First-principles data

GaAlP2 in P3m1, no. 156, -1% uniaxial strain along [1-100] / GGA-PBEsol / strain energy per atom: 0.840 meV/atom / uniaxial stress (tension positive): -1.315 GPa
SrAgAs in P63/mmc, +1.2% uniaxial strain along [1-100] / MACE-MPA-0 (machine-learned potential) / strain energy per atom: 1.027 meV/atom / uniaxial stress (tension positive): 1.067 GPa